DFT results

crystal & space group & case & functional & remark & result \\
\hline
orthorhombic TaMo$_5$ & Cmmm & at 15 GPa & DFT-HSE06 & without LO-TO splitting & ω$_{max}$(Γ) 310 cm^-1 \\
orthorhombic HgBe$_3$Te$_4$ & Amm2 & - & DFT-PBEsol & - & calculated E$_g$^dir 0.842 eV \\
tetragonal ordered Cd$_{0.2}$Mg$_{0.8}$O & I$\bar{4}$m2 & +4.5% shear strain between [001] and [100] & r²SCAN+D4 & - & relative permittivity ε$_r$ (electronic contribution, averaged over directions) 3.253; n$_{avg}$ (long-wavelength limit, mean over directions) 1.804 \\
cubic NbCo$_2$Cu & Fm$\bar{3}$m & - & DFT-HSE06 & doubtful: a missing or small moment may come from starting with too little spin, or none & lowest zone-center optical phonon frequency (negative if imaginary) 211.1 cm^-1 \\
hexagonal ordered Si$_{0.5}$Sn$_{0.5}$ & P$\bar{6}$m2 & +2% biaxial strain in the (0001) plane, other dimensions held & PET-OMAD-S (machine-learned potential) & - & E$_{strain}$ 8.980 meV/atom; average in-plane stress (tensile positive) 2.561 GPa \\
monoclinic BaBiBO$_4$ & C2/m & - & DFT-r2SCAN & - & formation enthalpy -2.38 eV/atom \\
tetragonal BaPt$_2$In$_2$ & I4/mmm & at 3 GPa & MACE-MPA-0 (machine-learned potential) & - & lowest zone-center optical phonon frequency (negative if imaginary) 68.22 cm^-1 \\
Pb7CdTe8 & Pmmm & - & GFN1-xTB (tight binding) & - & average volume per atom 30.2 A^3/atom \\